First-principles data

Crystal & Case & Method & Remark & Result \\
\hline
pair of Pt(111) electrodes separated by amorphous ZrO$_{2}$ & Zr atom (bonded to 5 O at 2.01 to 2.46 Å and 1 Pt at 2.67 Å; 2.5 Å into the amorphous ZrO2 from the electrode's outer plane) in a stack & r2SCAN ΔSCF & atoms' shifts narrowly missed their lab check; one small model of the interface; the oxide's binding energies are probably too high & Zr 3d BE shift vs. ZrF$_{4}$(g) (solid from E$_{F}$, gas from E$_{vac}$) -9.87 eV \\
non-crystalline ZrO$_{2}$ layer over a non-crystalline Al$_{2}$O$_{3}$ underlayer & mean line of the regular Zr atoms inside the amorphous ZrO2 in a stack & r2SCAN ΔSCF on HSE06 geometries & one small model of the interface & Zr 3d binding-energy shift from gaseous ZrF$_{4}$, with the solid referenced to the VBM of amorphous ZrO$_{2}$ and the gas to the vacuum level -11.14 eV \\
TiN(001)–amorphous ZrO$_{2}$–TiN(001) junction with O added at an areal density of 5.2 nm⁻² & Zr atom (bonded to 6 O at 2.07 to 2.24 Å and 1 N at 2.71 Å; 2.7 Å into the amorphous ZrO2 from the electrode's outer plane) in a stack & LAK ΔSCF on r2SCAN geometries & atoms' shifts narrowly missed their lab check; one small model of the interface; a final state screened by an electron from the metal, up to 1 eV under the poorly screened one; the oxide's binding energies are probably too high & Zr 3d BE shift vs. ZrF$_{4}$(g) (solid from E$_{F}$, gas from E$_{vac}$) -8.83 eV \\
orthorhombic-phase Hf$_{0.5}$Zr$_{0.5}$O$_{2}$ with TiN(111) top and bottom electrodes and 5.6 O atoms added per nm² & Zr atom (bonded to 6 O at 2.10 to 2.41 Å and 1 C at 2.17 Å; bonded to the added C; 2.7 Å into the orthorhombic Hf0.5Zr0.5O2 from the electrode's outer plane that the polarization points away from) at C on O's site (1.4 Å outside the electrode's outer plane that the polarization points away from) in a stack & r2SCAN ΔSCF & atoms' shifts narrowly missed their lab check; one small model of the interface; the oxide has a head-to-head domain wall; a final state screened by an electron from the metal, up to 1 eV under the poorly screened one; the oxide's binding energies are probably too high & Zr 3d BE shift vs. ZrF$_{4}$(g) (solid from E$_{F}$, gas from E$_{vac}$) -9.62 eV \\
o-phase Hf$_{0.5}$Zr$_{0.5}$O$_{2}$ with W(001) top and bottom electrodes & Zr atom (bonded to 5 O at 2.11 to 2.31 Å and 1 W at 3.58 Å; 2.1 Å into the orthorhombic Hf0.5Zr0.5O2 from the electrode's outer plane that the polarization points away from) in a stack & LAK ΔSCF on r2SCAN geometries & atoms' shifts narrowly missed their lab check; one small model of the interface; a final state screened by an electron from the metal, up to 1 eV under the poorly screened one; the oxide's binding energies are probably too high & Zr 3d BE shift vs. ZrF$_{4}$(g) (solid from E$_{F}$, gas from E$_{vac}$) -10.21 eV \\
o-Hf$_{0.5}$Zr$_{0.5}$O$_{2}$(100) on a-SiO$_{2}$ & mean line of the regular Zr atoms inside the orthorhombic Hf0.5Zr0.5O2 in a stack & HSE06 ΔSCF & one small model of the interface; the alloy is an ordered stand-in & difference of the Zr 3d binding energy from that of gaseous ZrF4 (the solid's counted from the valence band maximum of orthorhombic Hf0.5Zr0.5O2, and the gas's from the vacuum level) -11.93 eV \\